Simulation summary

aluminum nitride, manganese substitutional on aluminum (MnAl), charge +2, spin 1, about C3v symmetry, nucleus: Al with 4 N at 1.87 to 1.97 Å, 3.12 Å from the atom with the most spin, mean of 3 alike
functional: HSE06
remark: the isotropic part lacks core polarization
smallest-magnitude principal value of the ²⁷Al hyperfine tensor: 4.43 MHz
intermediate-magnitude principal value of the ²⁷Al hyperfine tensor: 4.67 MHz
largest-magnitude principal value of the ²⁷Al hyperfine tensor: 7.71 MHz

alpha-alumina (R-3c), hydrogen interstitial defect adjacent to a calcium substitutional on aluminum (H_i–Ca_Al), charge +1, spin 1/2, about C1 symmetry, nucleus: Al with 6 O at 1.85 to 1.98 Å, 1.87 Å from the atom with the most spin
functional: HSE06
remark: the isotropic part lacks core polarization
smallest-magnitude principal value of the ²⁷Al hyperfine tensor: -11.2 MHz
intermediate-magnitude principal value of the ²⁷Al hyperfine tensor: -13.2 MHz
largest-magnitude principal value of the ²⁷Al hyperfine tensor: -13.9 MHz